Simulation summary

r2SCAN run on La6CoAg2N (space group P21/c) finished: n(Ag 4d) per atom summed over filled states = 9.7, silver 4d band centre (filled states only, Fermi level at zero) = -5.15 eV, n(N 2p) per atom summed over filled states = 3.9, nitrogen 2p band centre (filled states only, Fermi level at zero) = -3.11 eV
r2SCAN run on scheelite TmVO4 finished: Bader partial charge averaged over Tm sites = 2.29 e, Bader partial charge averaged over V sites = 2.31 e, Bader partial charge averaged over O sites = -1.15 e
r2SCAN run on Zr8Ag (space group I4/mmm, tetragonal) finished: hyperbolic bandwidth = 0.00 eV, mean interband ε″ (800–2500 nm) = 49
r2SCAN run on Ta2Nb5 (space group R-3m, rhombohedral) finished: intensity reflection coefficient at 450 nm = 53 %, intensity reflection coefficient at 550 nm = 49 %, intensity reflection coefficient at 633 nm = 50 %, intensity reflection coefficient at 650 nm = 52 %
r²SCAN+rVV10 run on InBi (space group Immm, orthorhombic) finished: ρλ product along the least favorable axis = 11.9 ×10⁻¹⁶ Ω m²
r2SCAN run on YPd2Zn9 (space group I41/amd) finished: shortest Zn–Zn bond length = 2.52 Å, shortest Pd–Zn distance = 2.59 Å, shortest Y–Zn distance = 3.24 Å
r2SCAN run on La3IrIn3Si2 (space group P-62m) finished: Bader partial charge averaged over La sites = 1.40 e, Bader partial charge averaged over Ir sites = -1.61 e, Bader partial charge averaged over In sites = 0.07 e, Bader partial charge averaged over Si sites = -1.40 e
r²SCAN+rVV10 run on Mg6GaBi3 (space group Pbam, orthorhombic) finished: n(Ga 4s) per atom summed over filled states = 1.7, gallium 4s band centre (filled states only, Fermi level at zero) = -6.39 eV, n(Ga 4p) per atom summed over filled states = 3.4, gallium 4p band centre (filled states only, Fermi level at zero) = -2.37 eV, n(Bi 6s) per atom summed over filled states = 1.9, bismuth 6s band centre (filled states only, Fermi level at zero) = -11.31 eV
r²SCAN+rVV10 run on La3PdN (space group P2/m, monoclinic) finished: heat of formation = -0.9 eV per atom
r2SCAN run on CaNi2Si3 (space group Cmcm, orthorhombic) finished: Bader partial charge averaged over Ca sites = 1.34 e, Bader partial charge averaged over Ni sites = -0.56 e, Bader partial charge averaged over Si sites = -0.07 e
r2SCAN run on LaAgAl3 (space group Cmcm, orthorhombic) finished: L* (CIELAB colour) = 80, a* value = 1, b* value = 3, C* = 3
r2SCAN run on TiNb6Mo (space group Cmmm, orthorhombic) finished: modulus of the molybdenum nuclear quadrupole coupling e²Qq/h = 0.485 MHz, highest zero-field quadrupole resonance frequency of the Mo nuclei = 0.131 MHz